monoclinic Cd(NH$_3$)$_2$S in #15 | r2SCAN+rVV10 | volume: 10.1 Å³/atom
C10H12O4 in P21 | r2SCAN+rVV10 | volume: 8.4 Å³/atom
BiCr(PO4)2 in P-3m1 | r2SCAN+U | volume: 12.3 Å³/atom
AgNi4Se8 in F-43m | r²SCAN | volume: 20.2 Å³/atom
monoclinic Zr$_2$FeP$_2$ in #12 | r²SCAN | volume: 16.2 Å³/atom
hexagonal Sc$_2$TiAl$_3$ in #194 | r²SCAN | volume: 18.9 Å³/atom
monoclinic Ti$_2$Ni$_9$Ir in #12 | r²SCAN | volume: 11.5 Å³/atom
monoclinic BaCdSb in #12 | r2SCAN+rVV10 | volume: 35.3 Å³/atom
orthorhombic Y$_3$AuC in #62 | r²SCAN | volume: 22.6 Å³/atom
orthorhombic CoPa$_2$ZrS$_5$ in #36 | r²SCAN | volume: 18.7 Å³/atom
trigonal Sr$_2$EuS$_3$ in #164 | r2SCAN+rVV10 | volume: 26.5 Å³/atom
rhombohedral Sc$_4$MgIr$_2$Cu in #166 | r²SCAN | volume: 17.6 Å³/atom